DFT results

When NiAs-type FeO is calculated with r2SCAN+rVV10, the net spin moment is 0.00 μB/atom.

We ran r2SCANh on BaB$_5$O$_7$N [P2$_1$] and found that its net spin moment is 0.00 μB/atom.

We ran r²SCAN on SrRh$_2$Se$_4$ [P2$_1$/m] and found that its ρ$_{calc}$ is 5.98 g cm⁻³, its signed distance to the hull of all other phases (positive above) is 59 meV per atom and its E$_{coh}$ is 4.24 eV atom⁻¹.

When Hf$_3$Te [C2/m] (spin-unpolarized) is calculated with r²SCAN, the ρ$_{calc}$ is 10.09 g cm⁻³, the E$_{coh}$ is 5.60 eV atom⁻¹ and the density of states at the Fermi energy is 0.861 per eV per atom.

We ran derived from diffusion Monte Carlo on cohesion (with LDA's fixed nodes) and from the RPA on formation and cohesion (on r2SCAN's orbitals) on Ca2SCl2 [R-3m] and found that its cohesive energy missed by the RPA is 0.31 eV atom⁻¹.

We ran r2SCAN+rVV10 on BiSc$_2$F$_3$ [P4mm] and found that its volume per atom is 20.1 Å³ per atom.

We ran HSE on LiBe$_2$AlO$_4$ [R$\bar{3}$m] and found that its calculated smallest valence-to-conduction band separation at the same k-point is 9.02 eV.

When a (100)-oriented SrCaMnGeO$_6$ surface [Pc] is calculated with r²SCAN (remark: may be polar), the surface energy per unit area is 1.33 J/m2.